Calculated properties

compound; space group; theory; remark; highest zone-center phonon [cm-1]
Ca2AgZn2; Immm; r2SCAN; without LO-TO splitting; 200
BaCaAg2P2; P-3m1; PBEsol; without LO-TO splitting; 252
Ti3W5; Im-3m; PET-OMAD-S (machine-learned potential); without LO-TO splitting; 293
Cs2CdCl2Br2; I4/mmm; WC; without LO-TO splitting; 219